Calculated properties

When Cs2WZn2As4 (space group P42/mcm) is calculated with r²SCAN+rVV10, the cell volume per atom is 27.9 A^3/atom. We ran hybrid DFT (HSE06) on TlScCr2O8 (space group P-3m1) and found that its calculated direct band gap is 3.72 eV. We ran DFT (r2SCAN) on a (221)-oriented B2 TiNi surface (space group Pm-3m) (without spin polarization) and found that its E_surf is 2.02 J m-2. When TlAuS2 (space group P4/mbm) is calculated with r²SCAN+rVV10, the formation energy from the elements is -0.23 eV/atom. We ran DFT (r2SCAN) on Lu2CuPS2 (space group C2/m) and found that its formation energy from the elements is -1.72 eV/atom. When RaIr4B4 (space group P42/n) is calculated with DFT (r2SCAN), the cell volume per atom is 13.7 A^3/atom. We ran DFT (r2SCAN) on Cs2PbTa2O7 (space group Imm2) and found that its calculated E_gap is 3.27 eV. We ran DFT (PBE) on Rb2ZrSe3 (space group Cmc2_1) and found that its magnetic moment is 0.00 μB per atom.